AlMnH6 in R-3 | r²SCAN (remark: doubtful: it relaxed to a cell whose proportions differ from the given one's by over 8%) | density of states within about 0.2 eV of the Fermi level 0.080 states/eV per atom | spin polarisation near the Fermi level 100 % | shear modulus (Hill average) 28.22 GPa | Young's modulus (Hill average) 58.38 GPa | elastic constant C11 51.35 GPa | elastic constant C12 -15.37 GPa